First-principles data

amorphous Hf67Si14Ba13Al6 oxide; r²SCAN (remark: a learned potential made the glass); static dielectric constant 14.7
glassy hafnium zirconium oxynitride (Zr/(Hf+Zr) = 0.47, N/(N+O) = 0.39); r²SCAN (remark: a learned potential made the glass); static dielectric constant 26.4
glassy Zn0.71Si0.29O1.29; r²SCAN (remark: a learned potential made the glass); static dielectric constant 9.42
glassy B0.59Si0.41O1.71; r²SCAN (remark: a learned potential made the glass); static dielectric constant 3.61
glassy Al0.57Mg0.33Si0.1O1.39; r²SCAN (remark: a learned potential made the glass); static dielectric constant 8.73
amorphous Ti56Ta22Ba17Nb5 oxide; r²SCAN (remark: a learned potential made the glass); static dielectric constant 22.2
glassy Si0.5Na0.26B0.24O1.49; r²SCAN (remark: a learned potential made the glass); static dielectric constant 5.21
glassy aluminum silicon hafnium zirconium oxynitride (Si/(Al+Si+Hf+Zr) = 0.31, Hf/(Al+Si+Hf+Zr) = 0.21, Zr/(Al+Si+Hf+Zr) = 0.09, N/(N+O) = 0.5); r²SCAN (remark: a learned potential made the glass); static dielectric constant 12.9
glassy Al0.8Mg0.14Sr0.06O1.4; r²SCAN (remark: a learned potential made the glass); static dielectric constant 9.34
glassy Hf0.51Sc0.49O1.75; r²SCAN (remark: a learned potential made the glass); static dielectric constant 19.4
glassy La0.58Ba0.42O1.29; r²SCAN (remark: a learned potential made the glass); static dielectric constant 20.5
glassy Hf0.53Ba0.35Al0.12O1.59; r²SCAN (remark: a learned potential made the glass); static dielectric constant 14.1
glassy Se0.8P0.13As0.07; r²SCAN (remark: a learned potential made the glass); static dielectric constant 9.52
amorphous B41Al33Si26 oxynitride with 25% N; r²SCAN (remark: a learned potential made the glass); static dielectric constant 5.75
glassy Sn0.38In0.37Ge0.19Al0.06O1.78; r²SCAN (remark: a learned potential made the glass); static dielectric constant 13.6
glassy Te-Si (40 at.% Si, balance Te); r²SCAN (remark: a learned potential made the glass); static dielectric constant 11.4